| formula | space group | system | theory | remark | result | experiment |
|---|---|---|---|---|---|---|
| γ-CuBr | F-43m | - | PBE0 | - | calculated E_g 2.93 eV | band gap = 2.98 eV (zincblende) |
| PtNiGeSi | Pmn2₁ | - | r²SCAN | - | calculated E_g 0.00 eV | - |
| TiMoSe₄ | P-6m2 | - | PBE+D3(BJ) | - | electronic density of states near the Fermi level (within about 0.4 eV) 0.285 states/eV per atom | - |
| Al2Cu | P2/m | (001) surface, 6.5 Å film | r²SCAN+rVV10 | doubtful: it includes the strain energy of another functional's geometry | E_surf 1.18 J/m2 | - |